First-principles data

[DFT-LDA] ordered Sn0.5Ge0.5Te (Fd-3m): total-energy difference E − E(ordered R-3m) = 0.066 meV per atom